r²SCAN+rVV10 run on K8CdZn7As8 (P-6m2) finished: magnetic moment per atom = 0.00 μ_B/atom